compound  space group  system  method  remark  result
reaction Co(tmeda)Cl2* + SiI3* → Co(tmeda)Cl* + SiClI3* on Co/Si-terminated CoSi(100)  -  tmeda: tetramethylethylenediamine  harmonic transition-state theory on RPBE//rev-vdW-DF2  close to its periodic image, so may depend on the cell's size; the barrier may be too low, as DFT didn't follow the whole path; the barrier may be far too high, as the path may not begin at the reactant's lowest pose  log10 k_fwd (s⁻¹ per site, unit coverages) at 200 °C -1.7; log10 k_fwd (s⁻¹ per site, unit coverages) at 300 °C 1.1; log10 k_fwd (s⁻¹ per site, unit coverages) at 400 °C 3.0
m-hafnium oxide  -  point defect C_O, charge +3, at a 3-fold site of O, C1 symmetry, local vibrational mode: the 2nd highest of 2, an asymmetric O-C-O stretch  r2SCAN meta-GGA  its lab check passed, but had no case like this  ¹²C→¹³C isotope shift of the harmonic frequency for the defect's C atom -23.0 cm⁻¹; ¹⁶O → ¹⁸O isotope shift of the harmonic frequency for an O atom 1.41 Å from the defect C atom -13.3 cm⁻¹
amorphous SiO2 with 4.1 OH per nm²  -  reaction O-H* + HfCl4 → O-HfCl3* + HCl at a full inhibitor layer of butyltrihydroxysilane (bound by Si(nBu)(OH)3 + H* → SiC4H11O2* + H2O; 2.8 per nm²), less one molecule per cell,, 1.45 nm² cell  r2SCAN+rVV10  not checked against measurements; one patch of a glass that a learned potential made; the slab has a lower form  reaction energy from the separated reactants to the adsorbed products -1.46 eV; ΔE_rxn (separated reactants → separated products) -1.08 eV
substitutional Ga at the Mo site 1.7 Å below the Si-terminated (10-11) surface of hexagonal MoSi2  -  Ga moves off-site on relaxation  rev-vdW-DF2  this method missed its lab check on pure metals  energy change on replacing one molybdenum atom with gallium drawn from gaseous GaH3 less 3/2 H2, the removed atom going to solid molybdenum 0.05 eV; energy change on moving the impurity to this site from an equivalent site 4.6 Å below the surface -2.30 eV
slab model of the orthorhombic Pca21 ZrO2 (111) surface (free-standing, 5 cation layers)  -  c is the polar axis, O adatoms bound as peroxide, 4 per 46 Å² on each surface  r2SCAN+rVV10  not checked against measurements  mean cation–O bond length for 3-coordinate O on the positively polarized surface 2.09 Å; avg. Bader charge of O (CN = 3, +P surface) -1.30 e; mean cation–O bond length for 4-coordinate O on the positively polarized surface 2.21 Å; avg. Bader charge of O (CN = 4, +P surface) -1.34 e; mean bond length of peroxide O bound to 2 cations (at the polarization's positive face) 2.21 Å; mean Bader charge of peroxide O bound to 2 cations (at the polarization's positive face) -0.64 e
Br⁺ fragment ion production via e⁻ + WBr4 → WBr3 + Br⁺ + 2e⁻ in the gas phase  -  -  PBE0-D3(BJ)//ωB97X-D3(BJ)  not checked against measurements  thermodynamic threshold (T = 0 K) 15.06 eV
LiNbO3  R3c  LiNbO3-type structure, in tension along [10-10], other stresses relaxed  RPBE  the same calculation in r2SCAN missed its lab check; the functionals may not fail in the same way  tensile σ_ideal (first true-stress peak) 4.10 GPa
beta-Si3N4  P63/m  Al on Si's site, charge 0, spin 1/2, about Cs symmetry, nucleus: Si with 4 N at 1.73 to 1.74 Å, 3.36 Å from the atom with the most spin, mean of 4 alike  DD-PBE0 on HSE06 geometries  -  Voronoi atomic spin population ρ 0.000 electrons